r2SCAN+rVV10 run on KAuH3 [I4/mmm], (101) surface plane finished: surface energy = 0.38 J/m2
r²SCAN run on MgGa2GeP4 [I-42m], (102) surface plane finished: surface energy = 0.85 J/m2
r2SCAN+rVV10 run on CaIn3N4 [P-43m], (111) surface finished: surface energy = 1.17 J/m2
r²SCAN run on LuHfHO3 [R3m], (01-12) surface plane finished: surface energy = 0.94 J/m2
r²SCAN run on BaFe2Sb2 [I4/mmm], (102) surface finished: surface energy = 0.61 J/m2
r2SCAN+rVV10 run on YPdSi2 [Cmcm], (001) surface plane finished: surface energy = 1.52 J/m2
r²SCAN run on Mg4Hg2CdGa [I4/mcm], (211) surface finished: surface energy = 0.67 J/m2
r²SCAN run on LiZrSe2 [I41/amd], (100) surface plane finished: surface energy = 0.45 J/m2
r²SCAN run on Pd5GaAs [P4/mmm], (113) surface plane finished: surface energy = 1.38 J/m2
r²SCAN run on PbZrO3 [Pbam], (100) surface finished: surface energy = 1.05 J/m2
r²SCAN run on LiGe [P2/m], (11-1) surface finished: surface energy = 0.55 J/m2
r2SCAN+D3 run on LiBe5NOF12 [C2], (110) surface (remark: may be polar) finished: surface energy = 0.23 J/m2
r2SCAN+rVV10 run on CdInGaSnP4 [P222], (011) surface plane finished: surface energy = 1.04 J/m2
r2SCAN+rVV10 run on (SF3)(BF4) [I-42m], (321) surface plane finished: surface energy = 0.06 J/m2
r²SCAN run on Nb5ReNi2B6 [Amm2], (100) surface plane, non-spin-polarized finished: surface energy = 3.14 J/m2
r²SCAN run on Ta5W4B2 [P4/mbm], (110) surface plane finished: surface energy = 3.11 J/m2
PBEsol run on YCu2Si2 [I4/mmm], (101) surface plane finished: surface energy = 1.79 J/m2
r2SCAN+D4 run on MoO3-II, (001) surface plane finished: surface energy = 0.17 J/m2
r²SCAN run on ZnGa2SnP4 [I-4], (100) surface plane finished: surface energy = 1.05 J/m2
r2SCAN+rVV10 run on MgCd7Te8 [F-43m], (210) surface plane finished: surface energy = 0.58 J/m2
r²SCAN run on Rb2CdZn4As4 [Cmcm], (111) surface plane finished: surface energy = 0.44 J/m2
r²SCAN run on BePt4S5 [P42/m], (211) surface plane finished: surface energy = 0.83 J/m2
r2SCAN+rVV10 run on Ni2SbTe2 [P63/mmc], (0001) surface plane, non-spin-polarized finished: surface energy = 0.24 J/m2
r²SCAN run on Sr7LaPt2 [Cmmm], (310) surface plane finished: surface energy = 0.41 J/m2